DFT results

Al₂AsP (#166) / PET-OMAD-S (machine-learned potential) / shear modulus (VRH average) 43.26 GPa / Hill-averaged Young's modulus 112.2 GPa / stiffness matrix element C11 145.5 GPa / stiffness matrix element C12 59.35 GPa / stiffness matrix element C13 70.35 GPa / stiffness matrix element C33 140.2 GPa
CuPt (P4/mmm) / PBEsol / shear modulus (VRH average) 68.76 GPa / Hill-averaged Young's modulus 187.3 GPa / maximum zone-centre phonon frequency ω_max of the modelled cell 239.6 cm⁻¹ / Poisson's ratio νH in the Hill approximation 0.362 / longitudinal sound speed in the polycrystalline material 4.430 km/s / polycrystalline transverse sound velocity 2.061 km/s